{"formula": "Mg4YAg", "sg": "Pmma", "case": "(001) surface, 15.3 Å film", "xc": "DFT-r2SCAN", "mean NN distance [Å]": 2.853, "distance between the top and bottom atomic planes of the slab [Å]": 13.37, "minimum interatomic distance [Å]": 2.750}
{"formula": "Pd8Zn2As", "sg": "Immm", "case": "(001) surface, 13.2 Å film", "xc": "DFT-r2SCAN", "mean NN distance [Å]": 2.539, "distance between the top and bottom atomic planes of the slab [Å]": 11.36, "minimum interatomic distance [Å]": 2.397}
{"formula": "Mn3Co2", "sg": "C2/m", "case": "(001) surface, 11.6 Å film", "xc": "DFT-PBEsol", "remark": "doubtful", "mean NN distance [Å]": 2.378, "distance between the top and bottom atomic planes of the slab [Å]": 10.76, "minimum interatomic distance [Å]": 2.319}
{"formula": "rhombohedral BaReF6(11-20) surface", "sg": "#166", "case": "3.7 Å thin film", "xc": "DFT-HSE06", "mean NN distance [Å]": 2.040, "distance between the top and bottom atomic planes of the slab [Å]": 2.599, "minimum interatomic distance [Å]": 1.956}
{"formula": "NbRu3Ni2Al4", "sg": "Amm2", "case": "(010) surface, 4.2 Å film", "xc": "DFT-r2SCAN", "mean NN distance [Å]": 2.519, "distance between the top and bottom atomic planes of the slab [Å]": 2.254, "minimum interatomic distance [Å]": 2.498}
{"formula": "tetragonal Lu2Au2In(1 0 0) surface", "sg": "#127", "case": "7.7 Å thin film", "xc": "DFT-r2SCAN", "mean NN distance [Å]": 2.877, "distance between the top and bottom atomic planes of the slab [Å]": 5.998, "minimum interatomic distance [Å]": 2.845}
{"formula": "orthorhombic CoPS(0 1 0) surface", "sg": "#31", "case": "13.1 Å thin film", "xc": "DFT-r2SCAN", "mean NN distance [Å]": 2.161, "distance between the top and bottom atomic planes of the slab [Å]": 12.83, "minimum interatomic distance [Å]": 2.096}
{"formula": "orthorhombic HfNb2IrO8(1 0 0) surface", "sg": "#65", "case": "10.2 Å thin film", "xc": "DFT-r2SCAN", "mean NN distance [Å]": 1.964, "distance between the top and bottom atomic planes of the slab [Å]": 9.461, "minimum interatomic distance [Å]": 1.865}
{"formula": "HfAg", "case": "thin film exposing the (001) face, thickness of about 13 Å, with substitution of the outermost Hf by Zr", "xc": "DFT-PBEsol", "mean NN distance [Å]": 2.843, "distance between the outermost atomic planes [Å]": 11.07, "nearest-neighbor distance between a substituted site and the rest of the film [Å]": 2.857}
{"formula": "orthorhombic V3SiC(0 0 1) surface", "sg": "#62", "case": "5.6 Å thin film", "xc": "DFT-r2SCAN", "mean NN distance [Å]": 2.059, "distance between the top and bottom atomic planes of the slab [Å]": 4.361, "minimum interatomic distance [Å]": 1.897}
{"formula": "tetragonal ScTiP(0 0 1) surface", "sg": "#129", "case": "14.1 Å thin film", "xc": "DFT-r2SCAN", "mean NN distance [Å]": 2.636, "distance between the top and bottom atomic planes of the slab [Å]": 11.87, "minimum interatomic distance [Å]": 2.580}
{"formula": "Nb8Au", "sg": "I4/mmm", "case": "(110) surface, 13.7 Å film", "xc": "DFT-r2SCAN", "mean NN distance [Å]": 2.797, "distance between the top and bottom atomic planes of the slab [Å]": 11.45, "minimum interatomic distance [Å]": 2.753}
{"formula": "orthorhombic ScSCl", "sg": "#59", "case": "two-dimensional structure, layer count 3", "xc": "HSE06+D3", "mean NN distance [Å]": 2.521, "distance between the outermost atomic planes [Å]": 20.86, "mean layer spacing [Å]": 7.674}
{"formula": "InAlPSb", "sg": "P21/m", "case": "(010) surface, 9.9 Å film", "xc": "DFT-r2SCAN", "mean NN distance [Å]": 2.569, "distance between the top and bottom atomic planes of the slab [Å]": 8.047, "minimum interatomic distance [Å]": 2.340}
{"formula": "orthorhombic BeZn2Te3(1 0 0) surface", "sg": "#44", "case": "10.4 Å thin film", "xc": "DFT-HSE06", "mean NN distance [Å]": 2.488, "distance between the top and bottom atomic planes of the slab [Å]": 8.857, "minimum interatomic distance [Å]": 2.369}
{"formula": "tetragonal MoSn2O6(0 0 1) surface", "sg": "#136", "case": "19.4 Å thin film", "xc": "DFT-r2SCAN", "mean NN distance [Å]": 1.984, "distance between the top and bottom atomic planes of the slab [Å]": 17.95, "minimum interatomic distance [Å]": 1.738}